crystal; case; theory; shortest Sb-Cl distance (center to ligand) [Å]; longest Sb-Cl distance (center to ligand) [Å]; Sb-N distance [Å]; smallest Cl-Sb-Cl angle [degrees]; largest Cl-Sb-Cl angle [degrees]; smallest Cl-Sb-N angle [degrees]
gaseous SbCl3(NHMe2); name: trichloro(dimethylamine)antimony; ωB97X-D3(BJ); 2.342; 2.379; 2.564; 92; 97; 80